Simulation summary

Compound & Case & Method & Remark & Result \\
\hline
gaseous MgHEt & name: ethylhydridomagnesium & ωB97X-D3(BJ) & - & r(Mg-H) (center to ligand) 1.708 Å; r(Mg-C) (center to ligand) 2.093 Å; C–Mg–H angle 180 deg \\
gaseous MgH2⁻ & doublet, anion of: magnesium dihydride & ωB97X-D3(BJ) & the ion is at best metastable & r(Mg-H) (center to ligand) 1.787 Å; ∠H–Mg–H 124 deg \\